Formula  Space group  System  Theory  Calculated widest gap near the Fermi level [eV]  Calculated gap between filled and empty levels [eV]  experiment
alpha-quartz SiO$_2$  -  neutral native O interstitial, 27-atom cell  DFT (PBEsol)  4.770  4.770  undoped SiO2 (quartz, P3121): band gap 9.0 eV (approximate)
Al2PAs  R3m  Ga substituting for Al (next to 1 As and 3 P), 1 in 14  HSE06@PBE  2.054  2.054  -